Calculations on gaseous SnOCl2 (name: dichlorooxotin) with ωB97M-V//ωB97X-D3(BJ) yield a Sn 5s character of the added electron's orbital in the geometry-optimised anion of 34 %, a Cl 3p character of the added electron's orbital in the geometry-optimised anion of 28 %, a Sn 5p character of the added electron's orbital in the geometry-optimised anion of 25 %, an O 2p character of the added electron's orbital in the geometry-optimised anion of 10 %, a fraction of the relaxed anion's excess-electron orbital outside the occupied free-atom shells of 4 % and a r_rms of the extra electron's orbital in the relaxed anion of 2.0 Å.
Calculations on gaseous SnF2(NH2) (name: amidodifluorotin) with ωB97M-V//ωB97X-D3(BJ) yield a Sn 5s character of the added electron's orbital in the geometry-optimised anion of 31 %, a Sn 5p character of the added electron's orbital in the geometry-optimised anion of 28 %, a N 2p character of the added electron's orbital in the geometry-optimised anion of 22 %, a F 2p character of the added electron's orbital in the geometry-optimised anion of 12 % and a r_rms of the extra electron's orbital in the relaxed anion of 1.9 Å.
With ωB97M-V//ωB97X-D3(BJ), we obtain for gaseous SnCl2(OMe) (name: dichloro(methoxo)tin) a Sn 5s character of the added electron's orbital in the geometry-optimised anion of 31 %, a Cl 3p character of the added electron's orbital in the geometry-optimised anion of 30 %, a Sn 5p character of the added electron's orbital in the geometry-optimised anion of 27 %, an O 2p character of the added electron's orbital in the geometry-optimised anion of 7 % and a r_rms of the extra electron's orbital in the relaxed anion of 2.1 Å.
With ωB97M-V//ωB97X-D3(BJ), we obtain for gaseous SnF2(NH2)2 (name: diamidodifluorotin) a Sn 5s character of the added electron's orbital in the geometry-optimised anion of 29 %, a Sn 5p character of the added electron's orbital in the geometry-optimised anion of 26 %, a N 2p character of the added electron's orbital in the geometry-optimised anion of 23 %, a F 2p character of the added electron's orbital in the geometry-optimised anion of 14 %, a fraction of the relaxed anion's excess-electron orbital outside the occupied free-atom shells of 6 % and a r_rms of the extra electron's orbital in the relaxed anion of 2.0 Å.